Simulation summary

Within HSE06, interstitial H near the interface of Al2O3 on cation-terminated In0.5Ga0.5As(001) (0.1 Å into the amorphous Al2O3 from interface 1, the upper cation-terminated (001) face of In0.5Ga0.5As against Al2O3, bonded to 1 O at charge +1, bonded to 1 O at charge -1) (remark: one site in one model; one charge is only metastable; the H stays a proton, with its electrons on the stack's own atoms; this method missed its lab check) is found to have an optical (vertical) defect level for charge 0 → -1, referenced to the valence band edge of In0.5Ga0.5As of 1.19 eV, a lattice relaxation energy following the vertical 0 → -1 transition of 0.37 eV, an optical (vertical) defect level for charge -1 → 0, referenced to the valence band edge of In0.5Ga0.5As of 0.39 eV, a lattice relaxation energy following the vertical -1 → 0 transition of 0.43 eV and a mass-weighted displacement ΔQ between charge states 0 and -1 of 6.1 amu^½ Å.